Calculated properties

LC-ωPBE-D3(BJ)/SMD//B3LYP-D4 predicts that the aqueous cleavage of the Ti-N bond of Ti(OOH)(OH)2-NHTi(OH)3 (a cluster model of titanium nitride in peroxide) by HF2⁻ (3 further explicit waters, etchant at 1 mol/L, an alternative to the lowest path found, a path on which the metal first binds the new group) (remark: this method missed its lab check; the metal has fewer neighbors than in many solids, so may react far more easily than its film; the metal may hold too few waters; ωB97M-V's barriers on metals are below measured ones; forms with a further bridge, which can be much lower, were left out) has an activation free energy at 25 °C (largest rise from the reactants or any earlier minimum) of 28.4 kJ/mol.